Ag2 As1 O6 V1 [#2] was studied in r²SCAN, where its formation enthalpy equals -1.42 eV/atom.